Calculated properties

C in place of one Rh atom in the top plane of the Rh(111) surface, C relaxes off the site; r2SCAN+rVV10 on rescaled rev-vdW-DF2 geometries (remark: the same calculation in rev-vdW-DF2 missed its lab check on pure metals; the slab may have a lower magnetic state; metastable, as the impurity lies lower away from the site); substitution energy (C taken from gaseous CH4 minus 2 H2, Rh returned to solid Rh): 2.93 eV; segregation energy (from the like site 4.3 Å deep, negative if this site is favored): -0.94 eV